| Crystal | Space group | Functional | net spin moment [μB/atom] |
|---|---|---|---|
| Mg-Rh-Ir compound MgRh₄Ir₄ | I4/mmm | DFT-r2SCAN | 0.00 |
| Cd₃ZnGe₄O₁₂ | R3̄ | DFT-r2SCAN | 0.00 |